Computed values

## KThCuS3 (space group Cmcm, No. 63)
GGA-PBEsol results
effective mass of electrons: 0.96 m₀

## CrMoN2 (space group Pmm2)
GGA-PBE results
density of states within about 0.2 eV of the Fermi energy: 0.655 states/eV per atom
average Fermi velocity: 3.377 10⁵ m/s

## ordered In0.5Ga0.5Sb (space group P3m1, No. 156)
PET-OMat-S (machine-learned potential) results
elastic modulus C44: 17.81 GPa
Poisson's ratio νH in the Hill approximation: 0.272
calculated Vickers hardness (empirical relation): 3.152 GPa
longitudinal acoustic velocity (polycrystalline average): 3.537 km s⁻¹
vt (polycrystal): 1.980 km s⁻¹
Debye temperature from elastic constants: 203.8 K

## L10 FeNi (space group P4/mmm), +2% biaxial strain in the (001) plane, other dimensions held
RPBE results
density of states within about 0.2 eV of the Fermi energy: 0.629 states/eV per atom
average Fermi velocity: 4.756 10⁵ m/s
spin polarization ratio near the Fermi energy: -50.10 %
maximum site-projected spin moment: 2.710 μ_B
measured: unstrained Fe0.5Ni0.5 (alloy, Fm-3m): ordered moment = 2.6 μB (for Fe, neutron diffraction and magnetometry)